{"compound": "beta-quartz silicon dioxide", "method": "WC", "calculated band gap [eV]": 5.7, "experiment": "SiO2 (phase not stated): band gap 9.0 eV (300 K)"}